The point defect Te_Sb in tetragonal SnGa4Sb2Se (I-42m) (site fraction 1/8) was studied in GGA-PBEsol (remark: doubtful), where its substitution energy equals 0.03 eV.
Ag substituting for Cu in Ca2AuCu (P4/mmm) (1 in 8) was studied in TM (remark: doubtful: it includes the strain energy of another functional's geometry), where its substitution energy equals -0.57 eV.
Within AM05, Ta substituting for Al in AlSb (F-43m) (1 in 27) (remark: doubtful: it includes the strain energy of another functional's geometry) is found to have a substitution energy of 3.44 eV.
Within optB86b-vdW, the point defect Hg_In in tetragonal InPd6La (P4/mmm) (site fraction 1/4) (remark: doubtful: it includes the strain energy of another functional's geometry) is found to have a substitution energy of 1.36 eV.
Mn substituting for Mo (next to 9 Ge) in TaMo3Ge7Si (Pm) (1 in 6) was studied in GGA-PBEsol, where its substitution energy equals 0.72 eV.
The point defect Se_O in orthorhombic PdRaO2 (Cmcm) (site fraction 1/16) was studied in mBEEF (remark: doubtful: it includes the strain energy of another functional's geometry), where its substitution energy equals 1.92 eV.
The point defect Ge_Ga (site 4 of 4) in monoclinic gallium(III) sulfide (Ga2S3) (Cm) (site fraction 1/12) was studied in r²SCAN+D3(BJ) (remark: doubtful: it includes the strain energy of another functional's geometry), where its substitution energy equals 2.40 eV.
The point defect Al_Fe in cubic IrFeV6 (Pm-3) (site fraction 1/4) was studied in PET-OMat-S (machine-learned potential), where its substitution energy equals -0.18 eV.
Within GGA-PBEsol, the point defect Nb_Ti (site 1 of 2) in D024 Pd3Ti (P6_3/mmc) (site fraction 1/12) is found to have a substitution energy of 1.01 eV.
The point defect Sn_Ga in niobium gallium carbide MAX phase (P6_3/mmc) (site fraction 1/8) was studied in DFT-LDA (remark: doubtful: it includes the strain energy of another functional's geometry), where its substitution energy equals 0.31 eV.
The point defect Zn_Ga in monoclinic W2GaCuO8 (C2/c) (site fraction 1/4) was studied in r²SCAN, where its substitution energy equals 0.60 eV.
Within r²SCAN, the point defect Cr_Sn in Ruddlesden–Popper Sn2Ba3O7 (site fraction 1/4) (remark: doubtful) is found to have a substitution energy of -0.42 eV.